Computed values

Ba/W co-substituted Pca2₁ ZrO₂ (Ba on 6.25% of cation sites, W on 6.25% of cation sites) (zero stress, one Zr₂₈Ba₂W₂O₆₄ special quasirandom structure (SQS)) was studied in r2SCAN+rVV10 (remark: not checked against measurements), where its lattice constant a equals 5.332 Å, its lattice constant b equals 5.117 Å and its lattice constant c equals 5.145 Å.